Computed values

Be3HgS4 (space group P-43m, No. 215), cell parameters taken from Be3HgSe4
functional: r²SCAN
elastic constant C44: 33.57 GPa
Poisson's ratio (Hill average): 0.193
longitudinal speed of sound in a polycrystal: 4.784 km/s
transverse speed of sound in a polycrystal: 2.950 km/s
elastic Debye temperature: 356.9 K

Mn4Fe4Ni (space group I4/mmm, No. 139)
functional: MEAM (force field)
elastic constant C44: 96.34 GPa
Poisson's ratio (Hill average): 0.326

K2GeBr6 (space group I4/m, No. 87), cell parameters taken from K2GeCl6
functional: SevenNet-l3i5 (machine-learned potential)
elastic constant C44: 7.66 GPa
Poisson's ratio (Hill average): 0.405

V3Mn5Co3Zn (space group P3m1, No. 156)
functional: SevenNet-l3i5 (machine-learned potential)
elastic constant C44: 55.16 GPa
Poisson's ratio (Hill average): 0.339
longitudinal speed of sound in a polycrystal: 6.025 km/s
transverse speed of sound in a polycrystal: 2.973 km/s
elastic Debye temperature: 437.1 K

CrS (space group P63/mmc, No. 194)
functional: SevenNet-0 (machine-learned potential)
remark: not the ground state
elastic constant C44: 46.03 GPa
Poisson's ratio (Hill average): 0.260
longitudinal speed of sound in a polycrystal: 5.065 km/s
transverse speed of sound in a polycrystal: 2.885 km/s
elastic Debye temperature: 390.6 K

HgBe7S5Se3 (space group P3m1, No. 156)
functional: SevenNet-0 (machine-learned potential)
elastic constant C44: 30.71 GPa
Poisson's ratio (Hill average): 0.283
longitudinal speed of sound in a polycrystal: 5.314 km/s
transverse speed of sound in a polycrystal: 2.922 km/s
elastic Debye temperature: 378.4 K

Cd5ZnS5Te (space group P3m1, No. 156)
functional: GGA-PBEsol
elastic constant C44: 13.76 GPa
Poisson's ratio (Hill average): 0.372
longitudinal speed of sound in a polycrystal: 3.980 km/s
transverse speed of sound in a polycrystal: 1.799 km/s
elastic Debye temperature: 205.8 K

HfCr2AlC2 (space group P63/mmc, No. 194)
functional: PET-OMat-S (machine-learned potential)
elastic constant C44: 120.5 GPa
Poisson's ratio (Hill average): 0.209
longitudinal speed of sound in a polycrystal: 6.227 km/s
transverse speed of sound in a polycrystal: 3.778 km/s
elastic Debye temperature: 543.7 K

Zr4GaSiC2 (space group P-6m2, No. 187)
functional: PET-OMat-S (machine-learned potential)
elastic constant C44: 89.44 GPa
Poisson's ratio (Hill average): 0.246
longitudinal speed of sound in a polycrystal: 6.140 km/s
transverse speed of sound in a polycrystal: 3.564 km/s
elastic Debye temperature: 461.0 K

Pb2CaNAs (space group P4/mmm, No. 123)
functional: PET-OMat-S (machine-learned potential)
elastic constant C44: 18.44 GPa
Poisson's ratio (Hill average): 0.357
longitudinal speed of sound in a polycrystal: 3.199 km/s
transverse speed of sound in a polycrystal: 1.507 km/s
elastic Debye temperature: 174.5 K

BaCaSn2O6 (space group P4/mmm, No. 123)
functional: rigid-ion Morse (force field)
elastic constant C44: 82.63 GPa
Poisson's ratio (Hill average): 0.259
longitudinal speed of sound in a polycrystal: 6.615 km/s
transverse speed of sound in a polycrystal: 3.773 km/s
elastic Debye temperature: 524.6 K

Cu9Zn2Ge (space group P4/mmm, No. 123)
functional: MACE-MPA-0 (machine-learned potential)
elastic constant C44: 66.76 GPa
Poisson's ratio (Hill average): 0.353
longitudinal speed of sound in a polycrystal: 4.492 km/s
transverse speed of sound in a polycrystal: 2.139 km/s
elastic Debye temperature: 308.2 K

Zn4S3Se (space group P-4m2, No. 115)
functional: MACE-MPA-0 (machine-learned potential)
elastic constant C44: 43.13 GPa
Poisson's ratio (Hill average): 0.305
longitudinal speed of sound in a polycrystal: 4.962 km/s
transverse speed of sound in a polycrystal: 2.627 km/s
elastic Debye temperature: 316.6 K

FeCo2Ni9 (space group P4/mmm, No. 123)
functional: GGA-PBEsol
elastic constant C44: 157.1 GPa
Poisson's ratio (Hill average): 0.292
longitudinal speed of sound in a polycrystal: 6.433 km/s
transverse speed of sound in a polycrystal: 3.487 km/s
elastic Debye temperature: 529.7 K

NiRu6Al (space group P4/mmm)
functional: MACE-MPA-0 (machine-learned potential)
elastic constant C44: 143.6 GPa
Poisson's ratio (Hill average): 0.319
longitudinal speed of sound in a polycrystal: 6.228 km/s
transverse speed of sound in a polycrystal: 3.210 km/s
elastic Debye temperature: 448.1 K

NdRu2AsP (space group I4mm)
functional: PET-OMat-S (machine-learned potential)
elastic constant C44: 50.87 GPa
Poisson's ratio (Hill average): 0.259
longitudinal speed of sound in a polycrystal: 4.750 km/s
transverse speed of sound in a polycrystal: 2.709 km/s
elastic Debye temperature: 344.5 K

WMoSi3C5 (space group R3m, No. 160)
functional: MACE-MPA-0 (machine-learned potential)
elastic constant C44: 76.00 GPa
Poisson's ratio (Hill average): 0.274
longitudinal speed of sound in a polycrystal: 6.940 km/s
transverse speed of sound in a polycrystal: 3.870 km/s
elastic Debye temperature: 570.0 K

HfMnIrGe (space group F-43m), on the lattice of TiMnIrGe
functional: GGA-PBEsol
elastic constant C44: 118.0 GPa
largest spin moment on one atom: 0.000 μB
Poisson's ratio (Hill average): 0.341
longitudinal speed of sound in a polycrystal: 5.625 km/s
transverse speed of sound in a polycrystal: 2.764 km/s
elastic Debye temperature: 392.1 K

MoMn3Pd12 (space group P4/mmm, No. 123)
functional: SevenNet-0 (machine-learned potential)
elastic constant C44: 62.30 GPa
Poisson's ratio (Hill average): 0.351
longitudinal speed of sound in a polycrystal: 4.162 km/s
transverse speed of sound in a polycrystal: 1.996 km/s
elastic Debye temperature: 268.8 K

Co2In3 (space group P-3m1, No. 164)
functional: PET-OMat-S (machine-learned potential)
elastic constant C44: 47.76 GPa
Poisson's ratio (Hill average): 0.291
longitudinal speed of sound in a polycrystal: 4.322 km/s
transverse speed of sound in a polycrystal: 2.348 km/s
elastic Debye temperature: 297.9 K

NbAg3 (space group Fm-3m, No. 225)
functional: GGA-PBEsol
elastic constant C44: 95.79 GPa
Poisson's ratio (Hill average): 0.382

CdZn4Se4Te (space group R3m)
functional: Stillinger-Weber (force field)
elastic constant C44: 22.73 GPa
Poisson's ratio (Hill average): 0.314
longitudinal speed of sound in a polycrystal: 4.413 km/s
transverse speed of sound in a polycrystal: 2.297 km/s
elastic Debye temperature: 262.6 K

KCdCO3H (space group P-6m2, No. 187)
functional: SevenNet-l3i5+D3(BJ) (machine-learned potential)
elastic constant C44: 13.27 GPa
Poisson's ratio (Hill average): 0.375
longitudinal speed of sound in a polycrystal: 4.523 km/s
transverse speed of sound in a polycrystal: 2.021 km/s
elastic Debye temperature: 284.1 K

In2Al2P3Sb (space group R3m, No. 160)
functional: MACE-MPA-0 (machine-learned potential)
elastic constant C44: 23.45 GPa
Poisson's ratio (Hill average): 0.333
Vickers hardness (empirical estimate): 3.991 GPa
longitudinal speed of sound in a polycrystal: 5.085 km/s
transverse speed of sound in a polycrystal: 2.547 km/s
elastic Debye temperature: 289.4 K

Ti2Co2Ag (space group P4/mbm, No. 127)
functional: PET-OMat-S (machine-learned potential)
elastic constant C44: 49.38 GPa
Poisson's ratio (Hill average): 0.327
longitudinal speed of sound in a polycrystal: 5.399 km/s
transverse speed of sound in a polycrystal: 2.736 km/s
elastic Debye temperature: 377.8 K

Sc3C2 (space group P-3m1, No. 164)
functional: PET-MAD-S 1.6 (machine-learned potential)
remark: doubtful: it relaxed to a cell whose proportions differ from the given one's by over 8%
elastic constant C44: 68.30 GPa
Poisson's ratio (Hill average): 0.218

Ga2Al5As4Bi3 (space group R3m)
functional: PET-OMAD-S (machine-learned potential)
elastic constant C44: 22.90 GPa
Poisson's ratio (Hill average): 0.295
longitudinal speed of sound in a polycrystal: 3.966 km/s
transverse speed of sound in a polycrystal: 2.140 km/s
elastic Debye temperature: 238.8 K

In6GaSb7 (space group R3, No. 146)
functional: GGA-PBEsol
elastic constant C44: 19.02 GPa
Poisson's ratio (Hill average): 0.289
Vickers hardness (empirical estimate): 3.246 GPa
longitudinal speed of sound in a polycrystal: 3.577 km/s
transverse speed of sound in a polycrystal: 1.947 km/s
elastic Debye temperature: 200.2 K

CaAuAl4Ge2 (space group R-3m, No. 166)
functional: PET-OMat-S (machine-learned potential)
elastic constant C44: 30.69 GPa
Poisson's ratio (Hill average): 0.312
longitudinal speed of sound in a polycrystal: 4.711 km/s
transverse speed of sound in a polycrystal: 2.462 km/s
elastic Debye temperature: 298.8 K

LuCuO2 (space group R-3m, No. 166)
functional: MACE-MPA-0 (machine-learned potential)
elastic constant C44: 21.39 GPa
Poisson's ratio (Hill average): 0.352

Ta2W4Mo (space group R-3m)
functional: PET-OMat-S (machine-learned potential)
elastic constant C44: 114.9 GPa
Poisson's ratio (Hill average): 0.321
longitudinal speed of sound in a polycrystal: 4.856 km/s
transverse speed of sound in a polycrystal: 2.492 km/s
elastic Debye temperature: 325.6 K

BaCaSbH (space group P63mc, No. 186)
functional: MACE-MPA-0 (machine-learned potential)
elastic constant C44: 21.64 GPa
Poisson's ratio (Hill average): 0.258
longitudinal speed of sound in a polycrystal: 3.594 km/s
transverse speed of sound in a polycrystal: 2.052 km/s
elastic Debye temperature: 211.9 K